CuAuBa2As2 (space group #187) / OFR2 / DOS near E_F (about ±0.2 eV): 0.097 states/eV per atom
CuNiBa2As2 (space group #187) / HSE06 / DOS near E_F (about ±0.2 eV): 0.236 states/eV per atom
TiC (space group #194), under 8 GPa / HSE06 / DOS near E_F (about ±0.2 eV): 0.166 states/eV per atom / ⟨v_F⟩: 6.117 10⁵ m/s
CoCdO2 (space group #129) / LDA (remark: not the ground state) / DOS near E_F (about ±0.2 eV): 0.986 states/eV per atom / spin polarization P close to the Fermi level: -75.12 % / maximum atom-resolved spin moment: 2.522 μ_B